DFT results

| Crystal | Theory | Remark | Nearest B neighbor distance in the transition-state geometry of the most favorable hop [Å] | hTS of the easiest hop (zero at the clean surface's outermost atom) [Å] | Atoms-in-molecules (AIM) charge at the saddle point of the minimum-barrier hop [e] | Absolute Hirshfeld spin moment of the adatom at the saddle point of the easiest hop [Bohr magnetons] |
|---|---|---|---|---|---|---|
| single W adatom on monolayer h-BN under 1.5% of biaxial tension | r2SCAN+rVV10 | functionals disagree on its spin | 2.71 | 2.75 | 0.10 | 5.54 |